DFT results

Pd4Cu5 (space group Immm), (010)-oriented surface, 8.0 Å film by r2SCAN meta-GGA -> surface formation energy 1.88 J m⁻²
Ta2VC2 (space group R-3m), (11-20) surface, 6.1 Å film by DFT (PBEsol) -> surface formation energy 3.71 J m⁻²
calcium titanate (space group R-3), (10-11)-oriented surface, 4.4 Å film by PET-OMAD-S (machine-learned potential) -> surface formation energy 0.94 J m⁻²
CdZnSSe (space group Pm), (010) surface, 14.1 Å film by MACE-MPA-0 (machine-learned potential) -> surface formation energy 0.24 J m⁻²
BaRhIn2 (space group Cmcm), (001)-oriented surface, 4.0 Å film by DFT (PBEsol) -> surface formation energy 0.96 J m⁻²
InGa2P2Sb (space group Cm), (010)-oriented surface, 8.2 Å film by SCAN+rVV10 (remark: doubtful: it includes the strain energy of another functional's geometry) -> surface formation energy 0.74 J m⁻²
iron (space group R-3m), (0001)-oriented surface, 19.3 Å film by SevenNet-0 (machine-learned potential) -> surface formation energy 1.28 J m⁻²; vs lab value: Fe (δ, Im-3m): mean surface energy 2.22 J/m² (high temperature, printed temperature unit doubtful)
MgHg2S3 (space group Imm2), (010)-oriented surface, 18.4 Å film by PET-MAD-S 1.6 (machine-learned potential) -> surface formation energy 0.26 J m⁻²
ZrNbNO3 (space group P2_1), (100)-oriented surface, 5.0 Å film by OFR2 (remark: doubtful: it includes the strain energy of another functional's geometry) -> surface formation energy 1.23 J m⁻²
CdZn4Te5 (space group I-4), (100) surface, 14.6 Å film by r2SCAN meta-GGA -> surface formation energy 0.58 J m⁻²
LaPt2ZnSi (space group P4/nmm), (100)-oriented surface, 8.4 Å film by DFT (PBEsol) -> surface formation energy 1.24 J m⁻²
CoNiAs (space group P-62m), (10-10)-oriented surface, 15.6 Å film by r2SCAN meta-GGA -> surface formation energy 1.55 J m⁻²
V2PtNi8 (space group C2/m), (100) surface, 12.4 Å film by DFT (PBEsol) -> surface formation energy 3.13 J m⁻²
Mg4Zn3 (space group P6_3/m), (0001)-oriented surface, 11.5 Å film by MACE-MPA-0 (machine-learned potential) -> surface formation energy 0.60 J m⁻²
Au4Cu4Sn (space group I4/m), (001)-oriented surface, 8.7 Å film by PET-OMAD-S (machine-learned potential) -> surface formation energy 1.01 J m⁻²
PdNiSb (space group F-43m), (110)-oriented surface, 6.2 Å film by DFT (PBEsol) -> surface formation energy 1.25 J m⁻²
Be6NiZn (space group R-3m), (11-20) surface, 7.3 Å film by HSE12 (remark: doubtful: it includes the strain energy of another functional's geometry) -> surface formation energy 1.82 J m⁻²
LaZnAsN (space group R3m), (11-20)-oriented surface, 7.9 Å film by mBEEF (remark: doubtful: it includes the strain energy of another functional's geometry) -> surface formation energy 0.70 J m⁻²
Ru5Ir (space group P-62m), (10-10)-oriented surface, 4.0 Å film by PET-OMat-S (machine-learned potential) -> surface formation energy 3.06 J m⁻²
CoNiZnGe (space group F-43m), (110) surface, 6.0 Å film by r2SCAN+rVV10 -> surface formation energy 1.63 J m⁻²
Mg5AgIn4 (space group P4/mmm), (110) surface, 4.6 Å film by DFT-LDA (remark: doubtful: it includes the strain energy of another functional's geometry) -> surface formation energy 0.84 J m⁻²
HfNbCSn (space group P63mc), (10-10) surface, 8.4 Å film by MACE-MPA-0 (machine-learned potential) -> surface formation energy 2.10 J m⁻²
anti-CdCl2-type diyttrium carbide, (11-20)-oriented surface, 10.7 Å film by HSE06 hybrid DFT (remark: doubtful: it includes the strain energy of another functional's geometry) -> surface formation energy 1.37 J m⁻²
Ti2AlN (space group P6_3/mmc), (10-10)-oriented surface, 10.3 Å film by DFT (PBEsol) -> surface formation energy 2.82 J m⁻²
BiVO4 (space group Pbcn), (010) surface, 5.9 Å film by rMS-RPBEl (remark: doubtful: it includes the strain energy of another functional's geometry) -> surface formation energy 0.12 J m⁻²
LiMnF4 (space group P2_1/c), (010)-oriented surface, 4.6 Å film by DFT (PBEsol) -> surface formation energy 0.31 J m⁻²
Pt3Ni4 (space group Immm), (010)-oriented surface, 5.4 Å film by r2SCAN meta-GGA -> surface formation energy 2.31 J m⁻²
Mn5Ge (space group Cmmm), (100) surface, 5.6 Å film by DFT (PBEsol) (remark: doubtful) -> surface formation energy 2.68 J m⁻²
Mg4Pt2Ga3 (space group C2/m), (110)-oriented surface, 8.1 Å film by r2SCAN+D3(BJ)-ATM -> surface formation energy 1.42 J m⁻²
TiNbCN (space group C2/m), (100)-oriented surface, 8.7 Å film by MACE-MPA-0 (machine-learned potential) -> surface formation energy 1.49 J m⁻²
PtCu3 (space group I4/mmm), (100)-oriented surface, 5.6 Å film by HSE06 hybrid DFT (remark: doubtful: it includes the strain energy of another functional's geometry) -> surface formation energy 1.64 J m⁻²
Ga4GeSb2Te (space group I-42m), (100)-oriented surface, 15.1 Å film by r2SCAN meta-GGA -> surface formation energy 0.82 J m⁻²